Computed values

Task: estimate the DFT-HSE06 result for Nb1 O4 W1 [Cmmm, orthorhombic].
Answer: computed bandgap 0.00 eV

Q: What does evGW0@r2SCAN give for In3 K2 [I4/mmm, tetragonal]?
A: The computed bandgap is 0.68 eV.

Task: estimate the PBEsol+D3 result for As2 Ga2 Sr1 [P6_3/mmc, hexagonal].
Answer: cell volume per atom 23.8 A^3/atom

Q: What does DFT-HSE06 give for Au2 Cd1 S3 Si1 Te1 [Cm, monoclinic]?
A: The shortest Au–neighbor distance in the first coordination shell is 2.350 Å and the longest Au–X distance (X = first-shell neighbor) is 2.414 Å.